TaFe4Pd (F-43m) | r2SCAN meta-GGA | D_calc 10.80 g cm⁻³ | mean NN distance 2.528 Å | lattice parameter along the a axis 6.798 Å | average distance from the Ta site to its 16 nearest neighbors 2.848 Å
ordered LaI0.5Br2.5 (Cm, No. 8) | r²SCAN+D3(BJ) | D_calc 5.078 g cm⁻³ | mean NN distance 3.050 Å | lattice parameter along the a axis 13.03 Å | cell length b 4.267 Å | c 9.458 Å | cell angle beta (conventional cell) 90.98 deg
SrLa2HfO6 (R3, No. 146) | r2SCAN meta-GGA | D_calc 6.688 g cm⁻³ | mean NN distance 2.192 Å | lattice parameter along the a axis 6.019 Å | c 15.19 Å | average distance from the La site to its 6 nearest neighbors 2.465 Å
In5GaAs2P4 (C2) | r2SCAN meta-GGA | D_calc 4.954 g cm⁻³ | mean NN distance 2.494 Å | lattice parameter along the a axis 13.16 Å | cell length b 5.900 Å | c 8.349 Å | cell angle beta (conventional cell) 108.4 deg